Simulation summary

According to HSE06, CdClO2Sb [C2/m, No. 12] has a calculated band gap of 3.15 eV.

At the HSE06 level, As3In4P [Amm2, No. 38] shows a calculated band gap of 0.35 eV.

According to HSE06, Ag2CuNbS3Te [Cm, No. 8] (Cm atomic arrangement with 50% mixed pairs) has a calculated band gap of 2.25 eV.

According to LDA, the gold aluminum tin selenide AuAlSnSe4 [I-4, No. 82] has a calculated band gap of 0.42 eV.

According to r2SCAN+rVV10, ScTiRu [P-62m] has a calculated band gap of 0.00 eV.

According to LDA, C10H4N2S2 [P-1, No. 2] ((010) plane strained biaxially by +1%, remaining dimensions unchanged) has a calculated band gap of 1.94 eV.

According to B3LYP, SrPb2SnTe3S [Pm] (+2% uniaxial strain along [100]) has a calculated band gap of 1.60 eV.

According to GGA-PBEsol, CoIr3 intermetallic [Pm-3m, No. 221] (+1.2% (001) biaxial strain) has a calculated band gap of 0.00 eV.